Simulation summary

bare Au(111), ordered monolayer of the alkyne C8H6 (R-C≡CH → RCC* + ½ H2, R = phenyl), 3.43 molecules per nm², 1 per cell; BEEF-vdW on rev-vdW-DF2 geometries (remark: this kind of calculation missed its lab check; such changes were mostly too negative; without the herringbone reconstruction); change in work function after coating (Δφ) -1.64 eV
2H-aluminium nitride, Mg_Al–v_Al center, total magnetization (μB): 2 for q = 0, 3 for q = -1; HISS (remark: the spin is unsure; may be a broken-symmetry spin state; such values missed their lab check); reorganisation energy λ for q = 0, starting at the q = -1 equilibrium geometry 0.84 eV; Huang–Rhys factor in charge state 0, starting from the geometry of charge state -1 13; effective mode energy in charge state 0, one-dimensional 0/-1 configuration coordinate 57 meV; reorganisation energy λ for q = -1, starting at the q = 0 equilibrium geometry 0.63 eV; Huang–Rhys factor in charge state -1, starting from the geometry of charge state 0 9.5; effective mode energy in charge state -1, one-dimensional 0/-1 configuration coordinate 56 meV